## amorphous Ga-Zn-O with Ga:Zn = 1:5, Zn atom (bonded to 4 O; 2.86 Å from the defect) at an O vacancy holding two H (charge 0; as two H on metals; the missing O was bonded to 1 Ga and 3 Zn; nearest metals Ga at 1.6 Å, Zn at 2.1 Å, Zn at 2.2 Å, Zn at 3.0 Å and Zn at 3.5 Å)
HSE06 on r²SCAN geometries results
remark: such values missed their lab check; a learned potential made the glass; includes a lasting rearrangement of the glass
nuclear quadrupole coupling constant C_Q of ⁶⁷Zn: 17.9 MHz

## amorphous In-Zn-O with In:Zn = 1:5, Zn atom (bonded to 4 O at 1.92 to 2.00 Å) (the lower in coupling of 2 such), quenched structure 5, no defects
HSE06 on r²SCAN geometries results
remark: such values missed their lab check; a learned potential made the glass
nuclear quadrupole coupling constant C_Q of ⁶⁷Zn: -16.5 MHz

## amorphous In-Zn oxide (In:Zn = 1:2), Zn atom (bonded to 4 O at 1.95 to 2.01 Å), defect-free, quenched sample 6
HSE06 on r²SCAN geometries results
remark: such values missed their lab check; a learned potential made the glass; the sign means little, as η is near 1
nuclear quadrupole coupling constant C_Q of ⁶⁷Zn: 6.1 MHz

## amorphous multicomponent oxide with In, Ga and Zn cations in a mole ratio of 1:3:6, Zn atom (bonded to 4 O at 1.92 to 2.02 Å), quenched structure 5, no defects
DFT (r2SCAN) results
remark: such values missed their lab check; a learned potential made the glass
nuclear quadrupole coupling constant C_Q of ⁶⁷Zn: 23.7 MHz
ηQ: 0.28

## amorphous Ga-Zn-O with Ga:Zn = 1:2, Zn atom (bonded to 4 O at 1.94 to 2.02 Å), quenched structure 6, no defects
HSE06 on r²SCAN geometries results
remark: such values missed their lab check; a learned potential made the glass
nuclear quadrupole coupling constant C_Q of ⁶⁷Zn: 28.9 MHz